Computed values

With RPBE + transition-state theory with a kT/h prefactor, we obtain for a normal Si–Si bond in the vicinity of the Si0.5Ge0.5(001)/SiO2 interface (Si0.5Ge0.5 at the in-plane lattice constant of Si) (1.6 Å into the Si0.5Ge0.5 from interface 1, total charge 0, reaction: Si-Si + H2 → Si-H + H-Si) (remark: one path at one site in one model; not checked against measurements) a log10 of the reverse-reaction rate per second with zero-point vibrational energy correction, 125 °C of -2.5 and a log10 of the reverse-reaction rate per second with zero-point vibrational energy correction, 400 °C of 4.0. With rev-vdW-DF2, we obtain for PF adsorbed at the (011) face of IrSi with Si termination (axis convention b < a < c) (remark: this method missed its lab check) a formation energy relative to HF(g), PH3(g) and H2(g) of -1.57 eV. Calculations on a vacuum-separated HfO2 (100) slab containing 10 cation planes and constructed from the tetragonal structure (space group P42/nmc) (indexed on a 3.6 × 3.6 × 5.2 Å cell, bare) with LDA on r2SCAN+rVV10 geometries (remark: not checked against measurements; it may have no barrier to the lower form; only metastable) yield an E_surf (mean of both faces) of 1.9 J/m^2, a ΔE vs. bulk monoclinic (P21/c) of 546.7 meV per cation and a magnitude of the vacuum-level offset between the two faces of 0.00 eV. Calculations on one In atom on a substrate-free GaS single layer with an isolated S vacancy in the uppermost S plane (where it lands from above, in a periodic sheet of 63 atoms) with HSE06+rVV10 on r2SCAN+rVV10 geometries yield an absolute HOMO level on the vacuum scale, atom side of -5.06 eV and an absolute LUMO level on the vacuum scale, atom side of -4.09 eV. Calculations on the reaction tBuCOOH → C5H9O* + O* + H* (in which further bonds part too; tBuCOOH = pivalic acid) on Mo(110) (clean surface) (1.12 nm² cell, gas at 10 Pa) with transition-state theory on r2SCAN+rVV10 (remark: this method missed its lab check on sticking probabilities; other bonds change too) yield a log10 kr (reverse reaction, kr in s⁻¹) at 250 °C of -16.4. Calculations on a Ga atom (bonded to 5 O; 3.39 Å from the defect) at interstitial H (charge -1; as H on metal; nearest metals Ga at 1.7 Å, In at 2.0 Å, In at 2.4 Å, In at 3.2 Å and Ga at 3.4 Å) in low-density a-InGaZnO4 model with ρ = 4.75 g·cm⁻³ with HSE06 on r2SCAN geometries (remark: such values missed their lab check; a learned potential made the glass; usually not the lowest form at this charge) yield a C_Q (e²qQ/h) of ⁷¹Ga of 13.7 MHz. With PBEsol on HSE06 geometries, we obtain for the Mg_Zn-Va_Zn associate in wurtzite ZnO (No. 186) (charge 0, spin 1, about C1 symmetry, nucleus: Mg with 4 O at 1.89 to 1.98 Å, part of the defect, 3.33 Å from the atom with the most spin) a ²⁵Mg NQCC of -5.69 MHz and a spin density integrated over the atom's Voronoi cell of 0.000 electrons. With LAK, we obtain for Ru2Si (No. 62) (r2SCAN structure, axes b < a < c) a resistivity–mean free path product for transport along a, constant-λ approximation of 16.4 ×10⁻¹⁶ Ω m², a (ρ₀λ)_b, constant mean free path of 8.98 ×10⁻¹⁶ Ω m², a ρ₀λ product along c (constant mean free path approximation) of 14.4 ×10⁻¹⁶ Ω m² and a ρλ product (constant mean free path, from the direction-averaged conductivity) of 12.4 ×10⁻¹⁶ Ω m². With r2SCAN+rVV10, we obtain for the etch step (*O)SiF3 + CH3F(g) → *OCH3 + SiF4(g) (CH3F breaking the last Si-O back bond; once the site has reacted with 2 HF) on amorphous SiO2 with 4.1 OH per nm² (at the Si that starts bonded to F at 1.56, F at 1.57, F at 1.57 and O at 1.60 Å, whose 1.60 Å bond breaks, 1.45 nm² cell) (remark: not checked against measurements; a better way to the gas may need less; one patch of a glass that a learned potential made; one site of one small amorphous model; the surface is metastable, as it has a lower form) an energy required to desorb the volatile reaction product of 0.39 eV. Calculations on w-Al0.83Sc0.17N with 6.25% O on the anion sublattice and 2.08% compensating vacancies on the cation sublattice (stress-free, one quasi-random Al39Sc8N45O3 cell) with HSE06 yield a static dielectric constant in the c-plane, strain-clamped of 8.30 and a static dielectric constant along c at fixed strain of 11.99. Calculations on an In atom (neighbours O at 2.12, 2.15, 2.16, 2.20, 2.25 and 2.49 Å; nearest metal Zn at 3.04 Å; 5.0 Å from the defect) at an O vacancy (charge +1; the missing O was bonded to 3 In; nearest metals In at 2.1 Å, In at 2.5 Å, In at 2.6 Å, In at 3.1 Å and In at 3.3 Å) in amorphous indium-zinc oxide (5:1 In:Zn) with HSE06 on r2SCAN geometries (remark: a learned potential made the glass; it may ionize in a larger cell; this form is never the stable one in HSE06) yield a site-projected s spin magnetisation (PAW sphere) of 0.004 electrons, an atomic p spin population (PAW sphere) of 0.000 electrons and a d contribution to the atomic spin moment inside the PAW sphere of 0.000 electrons. Calculations on wurtzite AlN:B with 16.7% cation substitution and B columns running along the c axis (stress-free, Al40B8N48 cell, uniform polarization reversal through the layered hexagonal structure) with r2SCAN+rVV10 (remark: this method missed its lab check; real films switch at far lower fields) yield an intrinsic coercive field from max. dE/dP along the path, forward switching of 38.7 MV/cm and an intrinsic Ec from the steepest slope of the path (backward) of 38.7 MV/cm.